First-principles data

We ran PBEsol on HSE06 geometries on La on Hf's site next to Nb on Hf's site in monoclinic HfO2 in P21/c (charge -1, spin 1/2, about C1 symmetry, nucleus: O with 1 Nb at 2.04 Å and 2 Hf at 2.07 to 2.12 Å, 2.04 Å from the atom with the most spin) and found that its isotropic hyperfine parameter a for ¹⁷O is 3.81 MHz, its anisotropic part b of the ¹⁷O hyperfine interaction (A∥ = a$_{iso}$ + 2b) is -3.66 MHz and its integrated spin magnetization in the atom's Voronoi volume is 0.035 electrons.